Computed values

- HfZrO4 (#7), complex of substitutional nitrogen on the oxygen site and substitutional scandium on the hafnium site (NO–ScHf), polar orthorhombic phase, Hf and Zr in alternate (001) planes, charge +1, spin 1/2, on the O site with 2 Hf and 1 Zr at a mean 2.11 Å, about C1 symmetry, nucleus: Sc with 6 O at 2.00 to 2.27 Å and 1 N at 2.08 Å, part of the defect, 2.08 Å from the atom with the most spin: HSE06 (remark: not checked against measurements) ⁴⁵Sc quadrupolar coupling constant CQ 24.3 MHz, EFG asymmetry parameter η 0.38
- Pt2Al3 (#164), self-supporting film (orientation (01-12), thickness 0.21 nm), 3 atomic layers, 300 K, current along [2-1-10]: RPBE on rescaled r2SCAN geometries (remark: not checked against measurements) ballistic conductance per unit width at E − EF = -0.2 eV 3.31 G₀/nm, ballistic conductance per unit width at E − EF = -0.1 eV 3.53 G₀/nm, ballistic conductance per unit width at E − EF = +0.1 eV 3.81 G₀/nm, ballistic conductance per unit width at E − EF = +0.2 eV 4.03 G₀/nm
- beta-Si3N4, complex of substitutional hafnium on the silicon site and substitutional hafnium on the silicon site (HfSi–HfSi), charge -2, atom: N with 1 Si at 1.63 Å and 2 Hf at 1.99 to 2.00 Å, 2.0 Å from the defect: HSE06 ΔSCF on r2SCAN geometries (remark: such values missed their lab check) N 1s XPS chemical shift vs. the equivalent site in the defect-free crystal -2.95 eV, N 1s binding energy minus its site-averaged value in the defect-free lattice -2.85 eV
- Ta(NtBu)(NEt2)3 adsorbed on hydroxylated rutile SnO2(110), with 4.7 terminal OH and 4.7 bridging OH per nm², coverage 0.58 per nm², intact: r2SCAN+rVV10 (remark: the gap nearly closes, so it's sensitive to the cell and method; at best metastable, as a reacted form is lower in r2SCAN+rVV10) adsorption-induced deformation energy of the surface 0.14 eV, ΔE_def of the adsorbate 0.19 eV, interaction energy of the strained adsorbate and surface in the distortion/interaction analysis -1.48 eV, non-local van der Waals contribution to the adsorption energy -0.91 eV
- SiH3 on silicon-terminated tetragonal MoSi2(112) with a pre-existing C6H6 coverage of 1.8 per nm², 1.65 nm² cell: rev-vdW-DF2 (remark: an adsorbed state may be short-lived) q_ads (Bader) -0.06 e, Δφ on adsorption 0.12 eV, highest harmonic vibrational frequency of the adsorbate 2117 cm⁻¹
- reaction chd* → cyclo[CH2CHCHCHCHCH]* + H* on Mo(110) precovered with 5.3 I per nm², 1.12 nm² cell, chd: 1,3-cyclohexadiene: optB88-vdW//rev-vdW-DF2 (remark: the same calculation in rev-vdW-DF2 missed its lab check on clean surfaces' barriers; the layer rearranges into a higher form than its reference, and a lower one may exist; any barrier to entering the layer is left out) saddle-point energy with respect to the gaseous reactant -0.02 eV
- cubic GaAs, complex of substitutional silicon on the arsenic site and a vacant arsenic site (SiAs–VAs), net spin 0 μB at charge +2 and 1 μB at charge +1: r2SCAN (remark: one charge is never the lowest (negative U); this method missed its lab check) ε(+2/+1) − Ev 0.18 eV, Ec − ε(+2/+1) 0.78 eV
- a single Hf adatom at an A step (with a square microfacet) of Ni(111): transition-state theory on RPBE (remark: the same calculation in r2SCAN+rVV10 missed its lab check on barriers; only a scale, as the barrier is under 3 kT) terrace diffusion hop rate per path at 100 °C 1.1e+11 s⁻¹, terrace diffusion hop rate per path at 250 °C 2.4e+11 s⁻¹, terrace diffusion hop rate per path at 400 °C 3.7e+11 s⁻¹
- rutile TiO2 (P42/mnm), Au on Ti's site, net spin 1 μB at charge 0 and 0 μB at charge -1, in a metastable form at charge 0 and -1: HSE06 (remark: one charge is never the lowest (negative U); depends on the cell's size; a lower state was found; such energies were too low in their lab check) vertical transition energy for radiative electron capture, initial charge state 0 0.90 eV, vertical excitation energy from the defect level to the CBM, initial charge state -1 2.66 eV
- aqueous-phase [In(CH2N5)2(OH)(H2O)3], distorted octahedral, singlet, ligand bound by 2 ring N; ligand, in any protonation state: 5-aminotetrazolate: B3LYP-D4/C-PCM with no outer waters highest ν_harm 3808 cm⁻¹
- diamond-cubic Ge (#227), sulfur on a lattice site (SGe), at the measured lattice, charge +1, Td symmetry, atom: the defect's S, with 4 Ge as neighbours: PBEsol (remark: the cell may be too small) highest single-atom vibrational wavenumber in a 64-site cell with one k-point and all other atoms frozen 198 cm⁻¹
- cation-codoped polar orthorhombic ZrO2 containing Ga (3.12% of cation sites) and V (3.12% of cation sites), stress-free, one quasi-random Zr30GaVO64 cell: r2SCAN+rVV10 (remark: not checked against measurements) direction-averaged optical permittivity 5.12